Simulation summary

Crystal  Symmetry  System  Functional  Remark  Result  experimental value
Zr6ZnSb2  P-62m  (10-10) surface plane, 6.6 Å film  HSE06 hybrid DFT  -  work function 3.55 eV  -
breyite (CaSiO3)  P-1  -  DFT-LDA  doubtful: it includes the strain energy of another functional's geometry  formation energy -3.39 eV/atom  formation enthalpy -1567.3 kJ/mol (wollastonite, 298 K)
ordered ZrSi1.25Ge0.75  Cm  -  SevenNet-l3i5 (machine-learned potential)  -  formation energy -0.60 eV/atom  -
Ti2NbCN2  I4mm  neutral N vacancy (next to 4 Nb and 2 Ti), 54-atom cell  r2SCAN meta-GGA  -  density of states within about 0.4 eV of the Fermi level 0.350 states/eV per atom  -
In2GaAlP4  Pc  neutral vacancy on the P sublattice (V(P)) (next to 1 Ga and 3 In), 32-atom cell, from the pure elements  PBEsol+D3(BJ)  doubtful: it includes the strain energy of another functional's geometry  formation energy 2.14 eV  -
RbRuF6  R-3m  (11-20) surface, 11.7 Å film  r2SCAN meta-GGA  -  ionization potential 8.42 eV  -
ordered PdIn0.5Al0.5  -  (110)-oriented film, about 9 Å thick, with Hf for the outermost Al  rMS-RPBEl  -  work function 3.98 eV  -
BaPdAg2Ga4  R-3m  -  vdW-DF3-opt2  -  density of states within about 0.2 eV of the Fermi level 0.437 states/eV per atom  -
ZrRhAs  F-43m  -  r2SCAN meta-GGA  -  bulk modulus 160 GPa  -
WMo2Co2  I4mm  (110) surface plane, 8.8 Å film  DFT (PBEsol)  -  density of states within about 0.2 eV of the Fermi level 1.062 states/eV per atom; spin polarisation near the Fermi level -0.25 %; largest spin moment on one atom 0.449 μB  -
Ti8C3N2  C2/m  (110) surface plane, 10.2 Å film  GAM  doubtful: it includes the strain energy of another functional's geometry  surface energy 2.34 J/m2  -
Cd4Mg3ZnO8  P1  -  DFT-LDA  doubtful: it includes the strain energy of another functional's geometry  energy of mixing from CdZnO2 and CdMgO2 in the Cm structure 0.045 meV/atom  -
CsCuS  Cmcm  neutral vacancy on the Cu sublattice (V(Cu)), 36-atom cell, from the pure elements  r2SCAN meta-GGA  -  formation energy 1.12 eV  -
Zr12Ir2Te3Se  P-6  -  SOGGA  doubtful: it includes the strain energy of another functional's geometry  energy of mixing from Zr6IrTe2 and Zr6IrSe2 in the P-62m structure 5.267 meV/atom  -
Hf4C2AsTe  P-6m2  (11-20) surface plane, 6.9 Å film  HSE12s  -  density of states within about 0.2 eV of the Fermi level 0.394 states/eV per atom  -
Ga2Al3As3Sb2  Imm2  -  PET-OMat-S (machine-learned potential)  -  formation energy -0.28 eV/atom  -
ScPd4Au3  I4/mmm  (100) surface plane, 6.1 Å film  DFT (PBEsol)  -  calculated band gap 0.00 eV  -
SnGe3Si10  R3m  Sb-on-Ge substitution (Sb(Ge)) (site 2 of 3), 1 in 9  PET-MAD-S 1.6 (machine-learned potential)  -  substitution energy 0.84 eV  -
LaCuGa  P-62m  (10-10) surface plane, 18.2 Å film  HSE06 hybrid DFT  -  calculated band gap 0.00 eV  -
BaSrZnAl  R3m  -  vdW-DF3-opt2  -  density of states within about 0.2 eV of the Fermi level 1.132 states/eV per atom; mean Fermi velocity 2.275 10⁵ m/s  -
stannite Cu2HgGeS4  I-42m  Sc substituting for Ge, 1 in 4  revTPSS  -  calculated widest gap near the Fermi level 0.372 eV; calculated gap between filled and empty levels 0.000 eV  undoped Cu2HgGeS4 (high-temperature orthorhombic, Pmn21): band gap 1.6 eV
RbCuF3  I4/mcm  -  r2SCAN meta-GGA  -  volume 13.9 Å³/atom  -
V6Mo  R-3  (11-20) surface plane, 11.1 Å film  SCAN+rVV10  doubtful: it includes the strain energy of another functional's geometry  surface energy 3.30 J/m2  -
Ca3YAl8  P3m1  Sc-on-Ca substitution (Sc(Ca)) (next to 12 Al and 4 Ca), 1 in 9  EV93  -  density of states within about 0.4 eV of the Fermi level 0.528 states/eV per atom  -